{"compound": "Si₃N₄ (0001) [P6₃/m] with a Si (111) [Fd3̄m] overlayer", "method": "r2SCAN+rVV10", "smallest cross-interface atomic separation [Å]": 1.84}
{"compound": "Cd₀.₅₆₂₅Zn₀.₄₃₇₅S–Mg₀.₂₅Zn₀.₇₅Se heterointerface, strained to MgS₀.₉₃₇₅Te₀.₀₆₂₅ (001)", "method": "HSE06 with spin–orbit coupling", "conduction-band offset (Mg0.25Zn0.75Se minus Cd0.5625Zn0.4375S) [eV]": 0.477, "valence-band offset (Cd0.5625Zn0.4375S minus Mg0.25Zn0.75Se) [eV]": -0.402, "theoretical Eg(Zn₀.₄₃₇₅Cd₀.₅₆₂₅S) [eV]": 2.466, "theoretical Eg(Zn₀.₇₅Mg₀.₂₅Se) [eV]": 2.541}
{"compound": "Pt₃Ge (101) [I4/mcm] with a LaPt₂ (111) [Fd3̄m] overlayer", "method": "r2SCAN+rVV10", "work of separation W_sep [J m-2]": 3.65, "smallest cross-interface atomic separation [Å]": 2.60, "work function difference (LaPt₂ minus Pt₃Ge) [eV]": -1.96}
{"compound": "GdSi₂/Ge (100) interface", "method": "DFT (r2SCAN)", "interfacial energy [J m-2]": -0.19}
{"compound": "TiGa₃/CdS (0001) interface", "method": "r2SCAN with HSE06 band edges", "remark": "this method failed its lab check", "Schottky barrier to the conduction band [eV]": -0.07, "Schottky barrier to the valence band [eV]": 2.23}
{"compound": "RbSmO₂ (101̄4) [R3̄m] with a Cu₂HgGeS₄ (110) [I4̄2m] overlayer", "method": "r2SCAN+rVV10", "work of separation W_sep [J m-2]": 0.58, "smallest cross-interface atomic separation [Å]": 1.88, "interfacial dipole energy [eV]": 2.27}
{"compound": "NbCo₂Ga/GaN (0001) interface", "method": "DFT (r2SCAN)", "interfacial energy [J m-2]": 2.51}
{"compound": "GaN with a Ga₀.₈Sr₀.₂O₁.₄ overlayer", "method": "dielectric-dependent PBE0", "remark": "a learned potential made the glass", "theoretical forbidden gap width of the dielectric [eV]": 5.156}
{"compound": "CoAl (110) on top of MoSi₂ (110)", "method": "r2SCAN+rVV10", "work of separation W_sep [J m-2]": 4.14, "interfacial work of adhesion (bounded above by 2γ of the metal) [J m-2]": 4.14, "contact angle [degrees]": 57, "equilibrium interfacial distance d0 [Å]": 2.14}
{"compound": "Pnma YAlO3(100) on Fm-3m Ag(110)", "method": "r2SCAN+rVV10", "remark": "this method missed its lab check", "out-of-plane static dielectric constant of the film": 15.9}
{"compound": "Ba3Ti on amorphous ZrO2", "method": "DFT (r2SCAN)", "remark": "a learned potential made the glass", "vacuum work function of the electrode cleaved from the insulator [eV]": 2.426}
{"compound": "Al0.5Ga0.5As0.5P0.5/Ge on GaAs(110)", "method": "HSE06 with spin–orbit coupling", "remark": "this method failed a lab check: barrier for electrons", "conduction-band offset (Ge minus Al₀.₅Ga₀.₅As₀.₅P₀.₅) [eV]": -0.204}
{"compound": "PbSnO3/BaZr0.25Ti0.75O3 on BaZr0.25Ti0.75O3(001)", "method": "a dielectric-dependent hybrid with spin–orbit coupling", "remark": "this method failed a lab check: barrier for electrons", "conduction-band offset (BaZr₀.₂₅Ti₀.₇₅O₃ minus PbSnO₃) [eV]": -0.066}
{"compound": "Co₃O₄ (100) [Fd3̄m] with a BaTiO₃ (100) [P4mm] overlayer", "method": "r2SCAN+rVV10", "work of separation W_sep [J m-2]": 2.37, "smallest cross-interface atomic separation [Å]": 1.78}
{"compound": "amorphous Hf0.6Sc0.4O1.54N0.17 on GaN", "method": "r2SCAN with hybrid band edges", "remark": "a learned potential made the glass", "valence-band offset (GaN minus Hf₀.₆Sc₀.₄O₁.₅₄N₀.₁₇) [eV]": 0.43}
{"compound": "Sn₀.₀₃₁₂₅Ge₀.₉₆₈₇₅–Ge₀.₄₀₆₂₅Si₀.₅₉₃₇₅ heterointerface, strained to Si₀.₁₈₇₅Ge₀.₈₁₂₅ (001)", "method": "HSE06 with spin–orbit coupling", "conduction-band offset (Ge0.40625Si0.59375 minus Sn0.03125Ge0.96875) [eV]": -0.366, "valence-band offset (Sn0.03125Ge0.96875 minus Ge0.40625Si0.59375) [eV]": 0.499, "theoretical Eg(Ge₀.₉₆₈₇₅Sn₀.₀₃₁₂₅) [eV]": 0.598, "theoretical Eg(Si₀.₅₉₃₇₅Ge₀.₄₀₆₂₅) [eV]": 0.731}
{"compound": "crystalline Ti₃HfN₄ on top of HfSiO₄", "method": "r2SCAN with HSE06 band edges", "remark": "a learned potential made the glass; doubtful", "Schottky barrier to the valence band [eV]": 4.937}
{"compound": "TiN (001) on top of BeAl₂O₄ (100)", "method": "r2SCAN+rVV10 with HSE06 band edges", "Schottky barrier to the conduction band [eV]": 4.52}
{"compound": "Ga₂AsP (100) [P4̄m2] [zincblende (110)] with a MgAl₂O₄ (110) [Fd3̄m] overlayer", "method": "r2SCAN+rVV10", "work of separation W_sep [J m-2]": 1.16, "smallest cross-interface atomic separation [Å]": 1.93, "interfacial dipole energy [eV]": -1.16}
{"compound": "TaAs (001) [I4₁md] with an YB₆ (111) [Pm3̄m] overlayer", "method": "r2SCAN+rVV10", "smallest cross-interface atomic separation [Å]": 2.18, "work function difference (YB₆ minus TaAs) [eV]": -0.12}
{"compound": "ScZn/SiGe (100) interface", "method": "r2SCAN with HSE06 band edges", "remark": "this method failed its lab check", "Schottky barrier to the conduction band [eV]": 0.28, "Schottky barrier to the valence band [eV]": 0.75}
{"compound": "InSe (0001) [P6₃/mmc] with a NiB (010) [Cmcm] overlayer", "method": "r2SCAN+rVV10", "smallest cross-interface atomic separation [Å]": 2.59, "interfacial dipole energy [eV]": 0.58}
{"compound": "crystalline Zr3ScC4 on amorphous HfO2", "method": "r2SCAN with HSE06 band edges", "remark": "a learned potential made the glass; doubtful", "Schottky barrier to the valence band [eV]": 4.546}
{"compound": "Mo₂C/AlSb (001) interface", "method": "r2SCAN with HSE06 band edges", "remark": "this method failed a lab check: a barrier's change between two contacts on one III–V crystal; this method failed a lab check: a barrier's change between two nitrides or other such compounds on Si or Ge", "Schottky barrier to the conduction band [eV]": 0.86, "Schottky barrier to the valence band [eV]": 0.71}
{"compound": "LaSc0.5Ga0.5O3–AgNb0.5Ta0.5O3 heterointerface, strained to LaSc0.5Ga0.5O3 (001)", "method": "a dielectric-dependent hybrid with spin–orbit coupling", "remark": "this method failed a lab check: barrier for electrons", "conduction-band offset (AgNb0.5Ta0.5O3 minus LaSc0.5Ga0.5O3) [eV]": -3.132}
{"compound": "Al (001) on top of Hf-terminated SrHfO₃ (101)", "method": "r2SCAN+rVV10", "equilibrium interfacial distance d0 [Å]": 1.96}
{"compound": "TiN(001)/Si(001) interface with interstitial O", "system": "1.35×10¹⁴ cm⁻²", "method": "hybrid DFT (HSE06)", "remark": "a coarse k-mesh; an idealized interface; the same calculation in r2SCAN failed its lab check", "n-SBH shift relative to the undoped interface [eV]": -0.01}
{"compound": "Cd (0001) on top of CaF₂ (110)", "method": "r2SCAN+rVV10", "equilibrium interfacial distance d0 [Å]": 2.91}
{"compound": "Ba₃In₂O₆ (001) [I4/mmm] with a MgBe₂N₂ (101̄1) [P3̄m1] overlayer", "method": "r2SCAN+rVV10", "work of separation W_sep [J m-2]": 1.02, "smallest cross-interface atomic separation [Å]": 1.64, "interfacial dipole energy [eV]": 1.59}
{"compound": "B₆P (011̄2) [R3̄m] with a Sn (100) [I4₁/amd] overlayer", "method": "r2SCAN+rVV10", "smallest cross-interface atomic separation [Å]": 2.26, "interfacial dipole energy [eV]": -0.58}
{"compound": "GaN with a Ga₀.₇Ti₀.₃O₁.₆₅ overlayer", "method": "dielectric-dependent PBE0", "remark": "a learned potential made the glass", "theoretical forbidden gap width of the dielectric [eV]": 5.225}
{"compound": "Ir (111) on top of Sc₂Si₂O₇ (110)", "method": "r2SCAN+rVV10", "remark": "this method failed a lab check: a work of adhesion's change between two substrates", "work of separation W_sep [J m-2]": 0.95, "interfacial work of adhesion (bounded above by 2γ of the metal) [J m-2]": 0.95, "contact angle [degrees]": 132}